A neutral Si vacancy defect (site 2 of 5) in ordered Si<sub>2.5</sub>Ge<sub>0.5</sub>N<sub>4</sub> (Pm, #6) (28-atom simulation cell) was studied in DFT (r2SCAN) (remark: doubtful), where its maximum atom-resolved spin moment equals 0.705 μ_B.

Within HSE06@PBE, a film with its surfaces parallel to the (100) planes of Y<sub>2</sub>O<sub>3</sub> (thickness of about 11 Å, with substitution of the outermost O by Se) is found to have a calculated minimum vertical band gap of 2.378 eV.